Q: What does HSE give for S on O's site next to Si on Hf's site in monoclinic HfO2 (P21/c) (charge -1, spin 1/2, on the O site with 4 Hf at a mean 2.20 Å, about C1 symmetry, nucleus: O with 4 Hf at 2.13 to 2.34 Å, 5.01 Å from the atom with the most spin) (remark: this charge is never the stable one)?
A: The ¹⁷O hyperfine coupling (Axx + Ayy + Azz)/3 is -7.86 MHz, the ¹⁷O anisotropic hfi parameter (A∥ − a)/2 is -1.59 MHz, the ¹⁷O NQCC is -0.79 MHz, the asymmetry parameter η is 0.75, the Voronoi atomic spin population ρ is 0.017 electrons and the net s-electron spin within the atom's projector augmented-wave sphere is 0.001 electrons.

Q: What does harmonic transition-state theory on RPBE//rev-vdW-DF2 give for H2O(a) → OH(a) + H(a) on Ru(0001) precovered with 1.3 2,4-dimethylpentadienyl/nm² (1.59 nm² cell, dmpd: 2,4-dimethylpentadienyl)?
A: The log₁₀ of the forward rate constant kf (s⁻¹) at 200 °C is 6.1, the log₁₀ of the forward rate constant kf (s⁻¹) at 300 °C is 7.2, the log₁₀ of the forward rate constant kf (s⁻¹) at 400 °C is 7.9 and the lg(k_rev/s⁻¹) at 300 °C, site-normalised, unit coverages is 5.2.

Task: estimate the r2SCAN-D4/SMD//B3LYP-D4 with 12 explicit outer waters result for NH2OH binding to [Bi(NH2OH)(H2O)7]³⁺ in water (giving [Bi(NH2OH)2(H2O)6]³⁺ + H2O) (ligand, in any protonation state: hydroxylamine) (remark: the same calculation in ωB97M-V/SMD missed its lab check; the method's mean absolute error on like measurements is 2.9 log units).
Answer: log stability constant (log₁₀ K) at 25 °C 2.6

Q: What does optB88-vdW on rev-vdW-DF2 geometries give for an ordered monolayer of the phosphonic acid C11H25O4P (R-PO(OH)2 → RPO3H* + ½ H2, R = 11-hydroxyundecyl) on adsorbate-free Rh(111) surface (3.22 molecules per nm², 1 per cell) (remark: not checked against measurements)?
A: The reaction energy per molecule relative to the uncoated surface and gas-phase molecules (negative = favorable) is -2.87 eV.

Task: estimate the BEEF-vdW on rev-vdW-DF2 geometries result for an ordered monolayer of the carboxylic acid C13H23F3O2 (R-COOH → RCOO* + H*, R = 12,12,12-trifluorododecyl, H* on a surface anion) on clean GaN(10-10) surface (4.06 molecules per nm², 2 per cell) (remark: this kind of calculation missed its lab check; such changes were mostly too negative).
Answer: work function change upon coating (vacuum level shift, no band bending) 0.35 eV

Task: estimate the r2SCAN with half a core hole result for the mean spectrum of 8 random O atoms in a-InGaZnO4 (cooling rate 3 K/ps) (defect-free, quenched sample 7, 1 eV broadening, energy scale calibrated to ZnO's measured peak) (remark: such values missed their lab check; a learned potential made the glass).
Answer: X-ray absorption onset E_onset at the O K edge (0.25 Mb criterion) 532.07 eV, center of mass of the O K-edge XAS spectrum between 528 and 548 eV 538.97 eV and position of the only O K-edge absorption peak 536.0 eV

Q: What does r2SCAN+rVV10 give for the reaction NH3 → NH2* + H* (dissociative adsorption) on clean (111) surface of Cu (0.88 nm² cell) (remark: this method missed its lab check on barriers)?
A: The barrier height referenced to the adsorbed state is 1.59 eV, the relative energy of the transition state (zero = separated reactants) is 0.78 eV and the ΔE‡_rev is 1.04 eV.

Task: estimate the binary-encounter-Bethe (BEB) theory on G0W0 levels//ωB97X-D3(BJ) result for gaseous RuF2(CO) (name: carbonyldifluororuthenium) (remark: not checked against measurements).
Answer: total ionisation cross section σ_ion for 10 eV electrons 0.00796 Å², total ionisation cross section σ_ion for 12 eV electrons 0.197 Å², total ionisation cross section σ_ion for 15 eV electrons 0.896 Å², total ionisation cross section σ_ion for 20 eV electrons 2.85 Å², total ionisation cross section σ_ion for 30 eV electrons 6.08 Å² and total ionisation cross section σ_ion for 50 eV electrons 9.18 Å²